Within r²SCAN+D3(BJ), ordered Al0.125In0.125Ga0.75Te0.75Se0.25 in Cm (remark: doubtful: it includes the strain energy of another functional's geometry) is found to have a formation energy of -0.49 eV/atom.